DFT results

## FeAsS (space group P21/c), Se substituting for As, 1 in 12
GGA-PBEsol results
remark: doubtful
net spin magnetisation per cell: 0.924 μ_B

## In2SeS (space group No. 160), two-dimensional structure, 1 layer
DFT-LDA results
remark: doubtful
IP: 6.37 eV

## AgCu2Sn (space group No. 11), Fe_Cu (next to 2 Ag, 6 Cu and 4 Sn), 12.5% Fe
r2SCAN+rVV10 results
D(E) averaged from about 0.4 eV below to about 0.4 eV above EF: 0.286 states/eV per atom
electron spin polarization in an energy window around EF: -17.10 %
net spin magnetisation per cell: 2.99 μ_B
largest atomic spin magnetic moment: 2.815 μ_B

## gallium(III) phosphate (GaPO4) (space group No. 82), (100) face, 9.9 Å film
WC results
conduction band minimum below the vacuum level: 5.21 eV

## Cd3ZnO4 (space group No. 47)
GGA-PBEsol results
D(E) averaged from about 0.4 eV below to about 0.4 eV above EF: 0.041 states/eV per atom

## Ti2SiGe (space group C2/m), (100) surface, 4.3 Å film
DFT-LDA results
work function: 3.94 eV

## Sb3GaSe4Te2 (space group No. 8)
PET-MAD-S 1.6+D3(BJ) (machine-learned potential) results
lowest optical-branch frequency at the BZ center (negative for an imaginary mode): -32.56 cm⁻¹

## Mg2SSe (space group No. 119), Mg_i^0, 32-atom cell
r²SCAN results
remark: doubtful
net spin magnetisation per cell: 0.418 μ_B
largest atomic spin magnetic moment: 0.005 μ_B

## LaGeSi (space group I-4m2), (100) surface, 8.6 Å film
SevenNet-l3i5 (machine-learned potential) results
surface energy γ: 0.67 J/m²

## MoSi2-type Hf2Cu (space group I4/mmm), (001) surface, 5.6 Å film
WC results
D(E) averaged from about 0.2 eV below to about 0.2 eV above EF: 2.325 states/eV per atom

## Cd6S5Se (space group Cm), As substituting for S (site 5 of 5), 10% As
r²SCAN results
calculated largest eigenvalue gap in the neighborhood of the Fermi level: 1.114 eV
calculated energy separation between the highest filled and lowest empty states: 0.000 eV

## ditantalum pentoxide (Ta2O5) (space group No. 65), (110) face, 7.4 Å film
GGA-PBE results
IP: 6.69 eV

## GeBi2Te4, P_Te (next to 3 Bi) in a sheet, 1 in 16
r²SCAN results
remark: doubtful
work function: 5.20 eV

## WMoS3Se (space group P3m1), Re substituting for Mo, 1 in 4
DFT-LDA results
remark: doubtful: it includes the strain energy of another functional's geometry
energy of substitution: 2.02 eV

## GeSi3C3Sn (space group No. 156), v_Ge^0, 32-atom cell, from the pure elements
MACE-MPA-0 (machine-learned potential) results
formation energy: -0.79 eV

## In4GaAs2Sb3 (space group R3m)
GGA-PBEsol results
enthalpy of formation: -0.11 eV per atom